DFT (LDA) predicts that NiAs-type SnCu (P63/mmc) (at 6 GPa) has a resistivity times mean free path, ρλ (in the basal plane) of 8.342 10⁻¹⁶ Ω m² and a resistivity times mean free path, ρλ (along c) of 10.16 10⁻¹⁶ Ω m². DFT-r2SCAN predicts that L10 AuCu (+1% (001) biaxial strain) has a resistivity times mean free path, ρλ (in the basal plane) of 7.399 10⁻¹⁶ Ω m² and a resistivity times mean free path, ρλ (along c) of 8.794 10⁻¹⁶ Ω m². DFT-r2SCAN gives NiZn₃ intermetallic (P4/mmm) a resistivity times mean free path, ρλ (in the basal plane) of 8.480 10⁻¹⁶ Ω m² and a resistivity times mean free path, ρλ (along c) of 8.273 10⁻¹⁶ Ω m². WC predicts that fcc Cu ((001) plane strained biaxially by -2.4%, remaining dimensions unchanged) has a resistivity times mean free path, ρλ (in the basal plane) of 6.316 10⁻¹⁶ Ω m² and a resistivity times mean free path, ρλ (along c) of 6.243 10⁻¹⁶ Ω m². revPBE predicts that HfMoC (hafnium molybdenum carbide) (P3m1) has a resistivity times mean free path, ρλ (in the basal plane) of 21.13 10⁻¹⁶ Ω m² and a resistivity times mean free path, ρλ (along c) of 26.34 10⁻¹⁶ Ω m². DFT-PBEsol gives MoTi₂N₃ (molybdenum titanium nitride) (I4/mmm) a resistivity times mean free path, ρλ (in the basal plane) of 4.829 10⁻¹⁶ Ω m², a resistivity times mean free path, ρλ (along c) of 8.646 10⁻¹⁶ Ω m², a Poisson's ratio (Hill average) of 0.300, a longitudinal speed of sound in a polycrystal of 8.722 km/s, a transverse speed of sound in a polycrystal of 4.658 km/s and an elastic Debye temperature of 731.9 K. DFT (LDA) predicts that Ti (Fm-3m) ((111) plane strained biaxially by +1.6%, remaining dimensions unchanged) has a resistivity times mean free path, ρλ (in the basal plane) of 5.261 10⁻¹⁶ Ω m² and a resistivity times mean free path, ρλ (along c) of 5.568 10⁻¹⁶ Ω m². DFT-PBE gives B2 RuAl (-3% (001) biaxial strain) a resistivity times mean free path, ρλ (in the basal plane) of 5.434 10⁻¹⁶ Ω m², a resistivity times mean free path, ρλ (along c) of 5.798 10⁻¹⁶ Ω m², an energy relative to the unstrained cell of 26.70 meV/atom and a mean in-plane stress, positive in tension of -10.73 GPa.